Simulation summary

* cubic AlBa$_2$NpS$_6$ (space group Fm$\bar{3}$m, No. 225): DFT (r2SCAN) mean Bader charge (Ba) 1.57 e, mean Bader charge (Al) 2.38 e, mean Bader charge (Np) 1.98 e, mean Bader charge (S) -1.25 e
* monoclinic Ba$_6$FO$_5$ (space group C2/m, No. 12): DFT (r2SCAN) mean Bader charge (Ba) 1.39 e, mean Bader charge (O) -1.49 e, mean Bader charge (F) -0.89 e